Task: estimate the DD-PBE0 result for H substituting for O (site 2 of 5) in Li4MoO5 in P-1 (1 in 20) (remark: doubtful: differences from other cells or methods may come from unequal k-meshes, smearings or other settings).
Answer: maximum local spin moment 0.552 μ_B

Task: estimate the DFT-HSE06 result for a neutral Si vacancy (site 3 of 5) in MoSi5C6 in P3m1 (48-atom cell, from the pure elements) (remark: doubtful: it includes the strain energy of another functional's geometry).
Answer: E_f 7.55 eV